With DFT-r2SCAN, we obtain for a (010)-oriented Rb$_2$P$_2$MnS$_6$ surface (P2$_1$/c, monoclinic) (12.2-Å-thick slab) a surface energy σ of 0.1 J/m^2. With DFT-HSE06, we obtain for a (100)-oriented Ni$_4$Cu$_3$Al surface (I4/mmm, tetragonal) (9.0-Å-thick slab) (remark: doubtful: it includes the strain energy of another functional's geometry) a surface energy σ of 1.9 J/m^2. Calculations on the (100) surface of TiRh5Zn2 (I4/mmm) (5.9 Å film) with DFT-r2SCAN yield a surface energy σ of 2.3 J/m^2. With DFT-r2SCAN, we obtain for a (010)-oriented NaBi$_2$NbO$_6$ surface (P2$_1$/c, monoclinic) (12.1-Å-thick slab) a surface energy σ of 0.6 J/m^2. Calculations on a (10-10)-oriented surface of heterogenite-3R (HCoO$_2$) (6.6-Å-thick slab) with DFT (LDA) (remark: doubtful: it includes the strain energy of another functional's geometry) yield a surface energy σ of 2.6 J/m^2. With DFT-PBEsol, we obtain for a (001)-oriented YGaF$_6$ surface (Fm-3m, cubic) (16.2-Å-thick slab) a surface energy σ of 0.6 J/m^2. With TPSS, we obtain for a (11-20)-oriented AlBNP surface (P3m1, trigonal) (7.9-Å-thick slab) (remark: doubtful: it includes the strain energy of another functional's geometry) a surface energy σ of 1.3 J/m^2. With DFT-HSE06, we obtain for a (110)-oriented Sc$_8$PdCu$_2$ surface (C2/m, monoclinic) (13.4-Å-thick slab) (remark: doubtful: it includes the strain energy of another functional's geometry) a surface energy σ of 1.5 J/m^2. Calculations on a (110)-oriented CaScZnGa surface (F-43m, cubic) (4.9-Å-thick slab) with DFT (LDA) (remark: doubtful: it includes the strain energy of another functional's geometry) yield a surface energy σ of 1.0 J/m^2. With DFT-r2SCAN, we obtain for a (110)-oriented Y$_5$CuTe$_4$ surface (I4/m, tetragonal) (6.7-Å-thick slab) a surface energy σ of 0.6 J/m^2. With DFT (LDA), we obtain for a (11-20)-oriented Zn$_2$Al$_3$ surface (P-3m1, trigonal) (9.8-Å-thick slab) (remark: doubtful: it includes the strain energy of another functional's geometry) a surface energy σ of 1.0 J/m^2. With DFT-PBEsol, we obtain for a (100)-oriented Zr$_2$Co$_2$Al surface (Immm, orthorhombic) (8.0-Å-thick slab) a surface energy σ of 2.1 J/m^2. With MACE-MPA-0 (machine-learned potential), we obtain for a (010)-oriented HfSn$_2$GeO$_8$ surface (Cmmm, orthorhombic) (10.0-Å-thick slab) a surface energy σ of 1.0 J/m^2. With DFT-r2SCAN, we obtain for a (100)-oriented VCoPtPd surface (I-4m2, tetragonal) (7.5-Å-thick slab) (remark: doubtful: it includes the strain energy of another functional's geometry) a surface energy σ of 2.5 J/m^2. Calculations on the (110) surface of Ti2W (I4/mmm) (11.3 Å film) with SevenNet-l3i5 (machine-learned potential) yield a surface energy σ of 1.8 J/m^2. Calculations on a (100)-oriented ZrMo$_4$ surface (I4/m, tetragonal) (3.6-Å-thick slab) with HSEsol (remark: doubtful: it includes the strain energy of another functional's geometry) yield a surface energy σ of 3.0 J/m^2.